DFT results

loss of one H atom from adsorbed CH2NH2 to the surface, forming CHNH2* and H*, on Al-terminated CuAl2(001) (θ phase) | harmonic transition-state theory on RPBE//rev-vdW-DF2 | log10(k1/s⁻¹), forward step, T = 200 °C -2.5 | log10(k1/s⁻¹), forward step, T = 300 °C 0.2 | log10(k1/s⁻¹), forward step, T = 400 °C 2.1 | lg(k_rev/s⁻¹) at 300 °C, site-normalised, unit coverages -0.4
SiBrI2 adsorbed on Si-terminated hexagonal MoSi2(10-11) | rev-vdW-DF2 (remark: the surface itself rearranges) | Bader charge on the adsorbate (net) -0.31 e | adsorption-induced work function change at a coverage of one adsorbate per 1.07 nm² -0.28 eV | largest harmonic frequency of the adsorbed species 406 cm^-1
a-SiO2 (4.1 OH/nm²), HfCl4 adsorbed on a full inhibitor layer of butanoic acid (bound by nPrCOOH + OH* → C4H7O2* + H2O; 3.4 per nm²), less one molecule per cell,, 1.45 nm² cell, gas at 10 Pa | transition-state theory on rev-vdW-DF2//r²SCAN+rVV10 (remark: not checked against measurements; one patch of a glass that a learned potential made; the slab has a lower form; with estimated vibrations) | common logarithm of the fraction of sites occupied by the intact molecule at equilibrium at 250 °C, disregarding reactions 0.0
cuprite Cu2O, substitutional P on the Cu site | r²SCAN with HSE06 band edges (remark: a charge may not be stable) | lowest stable charge state q -2 e
TiN (space group Fm-3m), randomly placed Si atoms on Ti sites, 5.8 per 100 lattice sites, or 12% of the Ti sites, atoms at rest, averaged over directions | PBEsol + Kubo-Greenwood (remark: not checked against measurements) | residual resistivity ρ0 55.8 μΩ cm | specific residual resistivity of the defects ρ0/c 9.7 μΩ cm per % of sites
a-Si3N4 surface bearing 4.3 NH2 groups and 4.3 NH groups per nm², reaction RuCpEt(CO)2 → RuC9H10O2* (in which the surface's Si-N bond parts; RuCpEt(CO)2 = dicarbonyl(cyclopentadienyl)(ethyl)ruthenium) at a full inhibitor layer of acetic acid (bound by AcOH + NH2* → C2H3O2* + NH3; 4.3 per nm²), 1.16 nm² cell | optB88-vdW//r²SCAN+rVV10 (remark: not checked against measurements; its edge-sharing tetrahedra may be unusually reactive; one patch of a glass that a learned potential made; the slab has a lower form) | apparent barrier (transition state vs. separated reactants) 0.74 eV | ΔE‡ (from the adsorbed state) 1.77 eV | inhibitor-induced shift in transition-state energy (inhibited minus uninhibited surface, each at its best site) 0.51 eV | reaction energy from the separated reactants to the adsorbed products -0.56 eV
zinc-blende GeSi (space group F-43m), Bi on Si's site, ordered model, charge +1 | r2SCAN meta-GGA | off-center displacement of Bi 0.01 Å
interfacial oxygen interstitial in coincidence-matched NiSi2(111)/3C-SiC(111) with Si termination on both slabs, one solute atom per 1.13 nm², matched at 9:13 surface cells, rotated by 13.9°, SiC strained by 2.9% and 2.9% | r2SCAN meta-GGA (remark: this method missed its lab check; an idealized interface, with no sites tried inside the SiC; the conductor would break within itself first; includes a transfer of charge that parted faces wouldn't have) | Rice-Wang change in cleavage work per impurity atom (negative when embrittling), impurity left on the SiC side of the cleaved interface -0.38 eV | ΔW_sep/A, solute on the SiC fracture surface -0.05 J m⁻²